First-principles data

At the r2SCAN on r2SCAN+rVV10 geometries level, a surface Mo atom (bonded to 10 Mo, and to Si of the adsorbate; level with the adsorbate-free surface's top heavy atom) beside reacted SiH2Cl2 (split into SiH2 (on Mo) and 2 × Cl (on Mo)) on adsorbate-free Mo(110) (coverage = 0.89/nm2) (remark: other products may be lower) shows a ground-state q<sub>Bader</sub>(Mo) of -0.01 e and a Bader charge of Mo with the core hole (hole charge included) of -0.49 e. According to r2SCAN+rVV10//rev-vdW-DF2, HCHO_ads on ruthenium (0001) (remark: the same calculation in rev-vdW-DF2 missed its lab check) has a surface binding energy of the adsorbate, E<sub>b</sub> (negative if bound) of -1.61 eV and a formation energy referenced to gas-phase CH<sub>4</sub>, H<sub>2</sub>O and H<sub>2</sub> of 1.00 eV. According to RPBE//r2SCAN+rVV10, the reaction Zn(NMe2)2* → Zn vacancy + Zn(NMe2)2(g) at a top Zn atom (originally bonded to 5 F) on (110) ZnF<sub>2</sub> (in-plane supercell area: 1.65 nm2) (remark: not checked against measurements; a state may be metastable) has an energy cost of releasing the etch product from the surface into the gas phase of 0.89 eV. According to transition-state theory on rev-vdW-DF2//r2SCAN+rVV10, MoCl5 adsorbed on TiN(111):NH (one NH in each N site of the next layer to grow) (0.93 nm² periodic slab model) (remark: not checked against measurements; crowded by its periodic images; the adsorbed molecule is an ion) has an activation energy of non-dissociative desorption at 250 °C (Arrhenius) of 1.77 eV, a log10 of the molecular desorption rate constant in s⁻¹ at 150 °C of -4.3, a log10 of the molecular desorption rate constant in s⁻¹ at 250 °C of -0.2, a log10 of the molecular desorption rate constant in s⁻¹ at 350 °C of 2.5 and a log10 of the molecular desorption rate constant in s⁻¹ at 450 °C of 4.4. At the r2SCAN+rVV10 level, a freestanding (001)-oriented Hf<sub>0.5</sub>Zr<sub>0.5</sub>O<sub>2</sub> thin film 6 cation layers thick, cut from the ferroelectric orthorhombic Pca2_1 phase (polar axis c, Hf and Zr in alternate planes, in-plane lattice relaxed, with areas as cut, with 1 × (OH⁻ added on the positive face and H⁺ added on the negative face) per 26 Å² cell) (remark: not checked against measurements; sensitive to the arrangement of H; the k-mesh can miss a band edge) shows an electron affinity from the bulk CBM at the positive polar surface of 2.23 eV and a depth of the bulk conduction band minimum below the vacuum level of the negative polar face of 2.03 eV. At the r²SCAN level, the (As<sub>Si</sub>–Hf<sub>Si</sub>) defect complex in alpha-quartz silica (in the q = +1 charge state) shows a Bader charge on a single O atom at 0.7 Å from the defect centre of -1.18 e, a Bader charge on a single O atom at 2.3 Å from the defect centre of -1.33 e, a Bader charge on a single O atom at 2.5 Å from the defect centre of -1.42 e, a Bader charge on a single O atom at 2.8 Å from the defect centre of -1.33 e, an O QTAIM charge (single atom, 2.9 Å from the defect centre, lower-valued of 2 site types there) of -1.42 e and a partial charge q from Bader analysis of one O atom 2.9 Å away from the defect center, the higher in signed value of 2 types there of -1.32 e. According to r²SCAN, an O atom (bonded to 1 Ga and 2 Zn; 3.55 Å from the defect) at interstitial H (charge +1; as a hydroxyl; nearest metals Ga at 2.3 Å, Zn at 2.6 Å, Zn at 2.9 Å, Zn at 3.6 Å and Zn at 3.6 Å) in amorphous InGaZnO4 of low density (5.53 g/cm³) (remark: not checked against measurements; a learned potential made the glass; includes a lasting rearrangement of the glass; without the cell's charged background, about 0.2 eV higher per unit of positive charge; with the core hole its sign may differ) has an initial-state O 1s core-level binding energy shift relative to the O average in the defect-free film of -0.43 eV and a ΔE<sub>B</sub>(O 1s, initial state) with respect to the same site in the defect-free cell of 0.03 eV. At the RPBE level, Si in the symmetric tilt Σ3(112)/[1-10] GB of fcc Al (solute coverage of one atom per 0.78 nm²) (remark: only its sign in r2SCAN was checked against measurements) shows a ΔW<sub>sep</sub> per solute atom (Rice-Wang), solute at the most stable site of either fracture surface, negative for embrittlement of -0.18 eV. At the RPBE on rescaled PBEsol geometries level, the (2 2 -1) facet of WSi<sub>2</sub> (tungsten disilicide) (C11b structure, unreconstructed, vicinal to (110), lowest-energy edge termination in PBEsol at midway chemical potentials, whose least coordinated atom is Si with 5 neighbours, with 1 more Si atom per period than the crystal and its terraces would have) (remark: not checked against measurements) shows a work function φ of 4.22 eV. According to LDA, rock salt GaN with Mg on 8.33% of the cation sites and Zr on 8.33% of the cation sites (stress-free, one quasi-random Ga40Mg4Zr4N48 cell) (remark: the same calculation in r2SCAN+rVV10 missed its lab check) has a ΔE vs. wurtzite (B4) of 601.2 meV per formula unit. At the HSE06 on r2SCAN geometries level, an O atom (bonded to 1 In and 2 Ga at 1.85 to 2.15 Å) in amorphous InGaZnO_x (In/Ga/Zn molar ratio 2/2/1) (defect-free quenched configuration #3) (remark: such values missed their lab check; a learned potential made the glass) shows an oxygen-17 quadrupolar coupling C_Q of 4.30 MHz. At the optB88-vdW//r2SCAN+rVV10 level, a full inhibitor layer of N,N-dimethylaniline (bound by PhNMe2 → C8H10N* + ½ H2) on clean copper (111) surface (inhibitor coverage 2.0 nm⁻² (molecules), 1.48 nm² cell) (remark: r2SCAN+rVV10 missed its lab check on layers' densities and losses; the full layer is unfavourable at 200 °C and 100 Pa; this layer may not form) shows an average reaction energy per molecule of -0.24 eV and an energy change on re-adsorption of the most loosely bound inhibitor molecule of -0.36 eV.